Computed values

HfZr2O [C2, #5]
functional: DFT (r2SCAN)
shortest distance from Zr to its first shell of neighbours: 2.265 Å
longest distance from Zr to its first shell of neighbours: 2.291 Å

Mn3Fe2Co2 [R3m]
functional: hybrid DFT (HSE06)
volume: 9.9 Å³ per atom

Nb2PdTe4 [C2/m, #12]
functional: hybrid DFT (HSE06)
density of states within about 0.2 eV of the Fermi level: 0.415 states/eV per atom

Rb2Cd2SbBi [P4mm, #99], in the Rb2Cd2AsBi lattice
functional: LAK
density of states within about 0.2 eV of the Fermi level: 0.056 states/eV per atom

Fe3CuO [Pm-3m, #221]
functional: DFT (PBEsol)
bulk modulus: 201 GPa

InSnBi [Pnma, #62], +1.5% equibiaxial strain in (010), other strain components zero
functional: AM05
computed band gap: 0.00 eV

Ca2MnI6 [P-31m, #162]
functional: PBEsol+DMFT
largest lasting moment of a d shell in the paramagnet: 4.872 μB
largest instantaneous moment of a d shell: 4.885 μB

ordered Mg0.25Cd0.75S0.5Se0.5 [R3m, #160], +2% (0001) biaxial strain
functional: hybrid DFT (HSE06)
computed smallest direct gap: 1.268 eV
energy relative to the unstrained cell: 6.234 meV/atom
mean in-plane stress, positive in tension: 2.508 GPa

TiMo3Co8 [P3m1, #156]
functional: DFT (PBEsol)
density: 9.644 g/cm³
mean distance to the nearest neighbour: 2.418 Å
lattice constant a: 4.615 Å
lattice constant c: 7.534 Å
mean distance from the Mo site to its 16 nearest neighbours: 2.733 Å

IrAuF6 [R-3]
functional: TM
net magnetic moment: 0.25 μB per atom

C20H28Cl2O4 [P21/c, #14]
functional: r2SCAN+D3(BJ)
lowest optical phonon at the zone centre (negative if imaginary): 19.88 cm⁻¹
mean electronic relative permittivity: 2.547
long-wavelength refractive index (mean over directions): 1.596

NiRhPdGa [F-43m]
functional: PET-OMat-S (machine-learned potential)
formation energy: -0.35 eV per atom